crystal  system  method  remark  band velocity relative to the undoped band's (corrected for the array's band folding, at the Fermi surface)
InSb (F-43m) with S replacing 6.25% of the Sb atoms (9.0×10²⁰ cm⁻³)  periodic dopant array, charge state q = 0, cell fixed to the undoped r2SCAN+rVV10 lattice, no SOC  r2SCAN  not checked against measurements; the mass is rough, as the band is strongly mixed  0.91